Computed values

Compound; Symmetry; Case; Method; Remark; Result
trigonal Mn2Ga2S5; P-3m1; -; r²SCAN+rVV10; -; average volume per atom 19.7 Å3/atom
tetragonal BeICl; P4_2/nmc; -; HSE06; -; theoretical Eg^dir 4.23 eV
ScHgH; P4/nmm; -; r2SCAN; -; "ρph(300 K) along the best-conducting direction (r2SCAN) 52.74 μΩ-cm; ρ_max/ρ_min over crystal directions in r2SCAN 1.22; phonon contribution to the resistivity at 77 K (Ziman formula, r2SCAN meta-GGA) 10.76 μΩ-cm; temperature coefficient of the phonon-limited resistivity at 300 K in r2SCAN 0.366 % per K; Drude relaxation time at 300 K (r2SCAN) 7.1 fs; plasma energy ħω_p (r2SCAN) 3.39 eV"
trigonal YSnSbO6; P321; -; HSE06; -; total magnetic moment per atom 0.00 μB per atom
In2MoS2; R3m; -; r²SCAN+rVV10, from the optical spectrum; -; plasma frequency of the conduction electrons 6.49 eV
rhombohedral ordered NaCd0.5Zn0.5F3; R-3; -; r2SCAN; -; "calculated density 4.15 g/cc; cohesive energy of the solid 3.69 eV/atom"
tetragonal Zn2SeCl2; I-4m2; -; DD-RSH-CAM with spin-orbit coupling; -; theoretical VBM–CBM gap 4.21 eV
monoclinic NaAuS2; C2/m; -; r²SCAN+rVV10; without LO-TO splitting; highest Γ-point phonon frequency 345 cm^-1
orthorhombic AgPbMgF7; Imma; -; r2SCAN; -; theoretical VBM–CBM gap 1.06 eV
triclinic ordered Cd0.5Zn0.5Se2C2N2; P1; -; r2SCAN; without LO-TO splitting; highest Γ-point phonon frequency 2170 cm^-1
triclinic PdSeBr2; P-1; -; r²SCAN+rVV10; -; total magnetic moment per atom 0.00 μB per atom
hexagonal Ti2PbC; P6_3/mmc; -; r2SCAN; -; "smallest principal value of the phonon-limited resistivity tensor at 300 K 14.77 μΩ-cm; ratio of the resistivity along the least conductive direction to that along the most conductive 3.87; phonon contribution to the resistivity at 77 K (Ziman formula, r2SCAN meta-GGA) 2.22 μΩ-cm; temperature coefficient of the phonon-limited resistivity at 300 K in r2SCAN 0.41 % per K; Drude relaxation time at 300 K (r2SCAN) 12.4 fs; plasma energy ħω_p (r2SCAN) 4.49 eV"
W2ReB2C2; P63mc; -; r2SCAN; -; enthalpy of formation -0.23 eV/atom
monoclinic Sr2ZnWO6; -; -; r2SCAN; -; enthalpy of formation -2.71 eV/atom
tetragonal PbTh2N2; I4/mmm; wavelength: 633, thickness: 10; r²SCAN, for the best-conducting or the mean polarisation; -; ħω_p of the lowest plasmon (most conductive polarisation or polarisation average) 1.79 eV
cubic Rb4AgAu3; Im-3m; -; r²SCAN+rVV10; -; "calculated density 6.48 g/cc; formation energy with respect to competing phases 74 meV/atom; cohesive energy of the solid 2.37 eV/atom; density of states at the Fermi level 0.02 per eV per atom"
rhombohedral La2IrI; R-3m; -; phonons alone in r²SCAN, at 300 K; -; r2SCAN electron mean free path at 300 K 7.0 nm
trigonal K3NaB3N3; P3; -; r2SCAN; -; ratio of the second-largest to the largest principal plasma energy 1
rhombohedral HfBH; R-3m; -; rev-vdW-DF2; -; enthalpy of formation -0.77 eV/atom
monoclinic Y5Ru2; C2/c; -; r2SCAN; -; average volume per atom 26.1 Å3/atom
tetragonal CaAu4Zn2; I4/mmm; -; r²SCAN+rVV10; -; "hyperbolic bandwidth 0.00 eV; chroma √(a*² + b*²) 4; lightness L* 87; a* (CIE 1976 L*a*b*) 0.00; b* (yellowness/blueness) 4; lowest plasma energy ħω_p over all polarisations 5.85 eV"
orthorhombic TlGaS3; Cmc2_1; -; r²SCAN+rVV10; -; average volume per atom 23.3 Å3/atom
cubic NaCaBO3; P2_13; -; r2SCAN; without LO-TO splitting; highest Γ-point phonon frequency 1262 cm^-1
NaGaTe2; Fdd2; -; r²SCAN+rVV10; -; "calculated density 4.61 g/cc; formation energy with respect to competing phases 15 meV/atom; cohesive energy of the solid 2.98 eV/atom"
NaPdSb; P4/nmm; -; a learned potential, which relaxed it where DFT didn't; -; "equilibrium volume predicted by a machine-learned interatomic potential 22.97 Å3/atom; formation energy after relaxation with a machine-learned potential only -0.465 eV/atom; distance to the convex hull for the structure optimised solely with a machine-learnt potential 91 meV/atom"
rhombohedral Ni3S2; -; -; anisotropic Eliashberg theory in PBEsol; -; Tc (aniso. Eliashberg) 0.0 K
orthorhombic KBr2Cl; Pnma; -; r²SCAN+rVV10; -; enthalpy of formation -1.16 eV/atom
hexagonal Zr2SnB; P6_3/mmc; -; r2SCAN; -; "calculated density 6.67 g/cc; formation energy with respect to competing phases 154 meV/atom; cohesive energy of the solid 5.88 eV/atom; density of states at the Fermi level 0.27 per eV per atom"
monoclinic FePS; P2_1/c; temperature: 300; r2SCAN; -; "phonon thermal conductivity κph in the direction where it is highest, from the Boltzmann equation with r2SCAN at 300 K 36.54 W/(m K); average lattice thermal conductivity κL at 300 K without isotope scattering (Boltzmann transport equation, r2SCAN) 33.52 W/(m K); four-phonon scattering rate of heat-carrying phonons normalized to their total rate at 300 K (Boltzmann equation, r2SCAN functional) 7 %; cutoff MFP giving half of the total lattice thermal conductivity at 300 K by the BTE with the r2SCAN meta-GGA 49.2 nm"
cubic ZrRuRhSn; F-43m; -; r2SCAN; -; "calculated density 10.14 g/cc; formation energy with respect to competing phases 62 meV/atom; cohesive energy of the solid 5.86 eV/atom; density of states at the Fermi level 0.38 per eV per atom"
P-Cu2WS4; -; -; r²SCAN+rVV10; -; "calculated density 4.85 g/cc; formation energy with respect to competing phases 46 meV/atom; cohesive energy of the solid 4.65 eV/atom"
rhombohedral Sb2PoTe2; R-3m; -; r²SCAN+rVV10; -; "calculated density 7.01 g/cc; formation energy with respect to competing phases 19 meV/atom; cohesive energy of the solid 2.69 eV/atom"